Formula; Symmetry; Method; ⟨d⟩ from the Na site to its 2 NNs [Å]
NaAlSe₂O₈; C2/m; r2SCAN; 2.429